First-principles data

According to RPBE//r2SCAN+rVV10, the reaction Hf(CH3)3* + Cl* → Hf vacancy + HfCl(CH3)3(g) at a top Hf atom (originally bonded to 4 O and 3 Cl) on chlorinated monoclinic HfO2(-111), with 9.2 Cl per nm² (1.31 nm² cell) (remark: not checked against measurements; includes the strain of a crowded layer; may include a rearrangement of the surface) has an energy to desorb the etch product of -0.50 eV.
According to r2SCAN ΔSCF on r2SCAN+rVV10 geometries, a surface N atom (bonded to 2 Si, and to Si of the adsorbate; 0.1 Å below the adsorbate-free surface's top heavy atom) beside reacted SiMe3Cl (split into C3H8Si (on N and Si), H (on N) and Cl (on Si)) on clean (0001) surface of β-Si₃N₄ (coverage 0.67 × 10¹⁴ cm⁻²) (remark: its lab check passed, but had no case like this; the surface is metastable, as it has a lower form; other products may be lower) has a N 1s binding energy (referenced to the vacuum level of the adsorbate-free surface, calibrated to one measured line) of 402.97 eV, a N 1s binding energy shift relative to the substrate peak of 0.33 eV, a N 1s initial-state shift vs. the substrate line of 0.30 eV and a final-state (screening) contribution to the N 1s binding energy shift from the substrate line of 0.03 eV.
At the optB88-vdW//rev-vdW-DF2 level, EtCpH adsorbed on Si-terminated IrSi(011) (axes b < a < c) (EtCpH: 1-ethylcyclopentadiene) (remark: the same calculation in rev-vdW-DF2 missed its lab check on binding energies) shows a Gibbs adsorption energy within the harmonic approximation at 200 °C and 10 Pa of -0.37 eV, a Gibbs adsorption energy within the harmonic approximation at 300 °C and 10 Pa of -0.07 eV and a Gibbs adsorption energy within the harmonic approximation at 400 °C and 10 Pa of 0.23 eV.
According to ωB97M-V//PBE0-D3(BJ), the gas-phase reaction BCl2(dmae) → BCl2 + dmae (dmae: 2-dimethylaminoethoxo) (remark: not checked against measurements) has a bond dissociation enthalpy (BDE) at 298 K of 628.4 kJ mol⁻¹, a ΔGr at 298 K and 1 bar of 563 kJ mol⁻¹, a ΔGr at 500 K and 1 bar of 518 kJ mol⁻¹ and a ΔGr at 700 K and 1 bar of 474 kJ mol⁻¹.
At the harmonic transition-state theory on RPBE//rev-vdW-DF2 level, Al(C₂H₅)₃_ad → Al(C₂H₅)₂_ad + C₂H₅_ad on O-precovered RuAl(100) (Al-term., 15.8 O_ad/nm²) (supercell area of 1.07 nm²) (remark: the surface itself rearranges; an adsorbed state may be short-lived; it may split as it lands; may include a further rebuilding of the surface; may be too fast, as any rise to the separated fragments isn't counted) shows a log10 of the forward rate constant in s⁻¹ at 200 °C of 11.8, a log10 of the forward rate constant in s⁻¹ at 300 °C of 11.9 and a log10 of the forward rate constant in s⁻¹ at 400 °C of 12.0.
At the ωB97M-V//ωB97X-D3(BJ) level, the gas-phase dissociation TeH(SH)⁻ → TeH⁻ + SH (remark: not checked against measurements) shows an energy of dissociation at 0 K of 1.16 eV.
According to detailed balance with unit sticking on RPBE//rev-vdW-DF2, SiH₃F on Mo(111) (remark: the same calculation in rev-vdW-DF2 missed its lab check on binding energies; some starts fell apart, so it may be short-lived) has a common logarithm of the desorption rate coefficient k_des in s⁻¹ at 200 °C of 6.2, a common logarithm of the desorption rate coefficient k_des in s⁻¹ at 300 °C of 7.9 and a common logarithm of the desorption rate coefficient k_des in s⁻¹ at 400 °C of 9.1.
At the HSE06 on r2SCAN geometries level, an In atom (bonded to 6 O; to 5 O without the defect; 2.60 Å from the defect) at an O vacancy holding one H (charge +1; as H on metal; the missing O was bonded to 2 In and 2 Zn; nearest metals In at 1.9 Å, Zn at 2.5 Å, In at 2.6 Å, Zn at 3.0 Å and Zn at 3.4 Å) in amorphous mixed oxide of indium, gallium and zinc in the atomic proportions 1:1:2 (remark: such values missed their lab check, which had only other elements; a learned potential made the glass) shows a ¹¹⁵In nuclear quadrupole coupling constant (C_Q) of -238 MHz.
According to HISS, F on O's site in amorphous In-Ga oxide (In:Ga = 2:1) (at an O site originally bonded to Ga at 1.85 Å, In at 2.07 Å, In at 2.11 Å, Fermi level at the conduction band minimum, against ½F2 and ½O2) (remark: a learned potential made the glass; not checked against measurements; one site in one model; may include the glass's own relaxation) has a formation energy in charge state +1 of -0.52 eV and a formation energy in charge state -1 of 1.19 eV.
According to PBEsol on rescaled r2SCAN geometries, oxygen at an interstitial site (Oᵢ) in HfN [Fm3̄m, no. 225] (P_O₂ = 1 bar, solid solution only, compounds not considered) (remark: not checked against measurements) has a log₁₀ solubility of O (O/host atomic ratio) at 400 °C of -3.1 and a log₁₀ solubility of O (O/host atomic ratio) at 800 °C of -3.8.
According to ωB97M-V//ωB97X-D3(BJ), the gas-phase ion-pair formation e⁻ + TiCp2Cl → TiCpCl⁺ + Cp⁻ + e⁻ (remark: not checked against measurements) has a thermochemical threshold Eth(0 K) of 8.58 eV.
At the DFT-r2SCAN level, an isolated [110] nanowire with a diameter of 1.63 nm, made of CoSi₂ [Fm3̄m, no. 225] (63-atom Co₂₁Si₄₂ repeat unit) (remark: this method missed its lab check on elements' work functions) shows a Φ of 4.90 eV.